DFT results

| formula | symmetry | case | theory | remark | pressure coefficient of the transition level's height above the valence band (0/-2) [meV/GPa] | pressure coefficient of the transition level's depth below the conduction band (0/-2) [meV/GPa] |
|---|---|---|---|---|---|---|
| rhombohedral LaAlO3 | R-3c | Mg on Al's site next to interstitial H, in its lowest form at each charge | HSE06 | rough, as the host's stress is far from linear; not checked against measurements | 16 | -26 |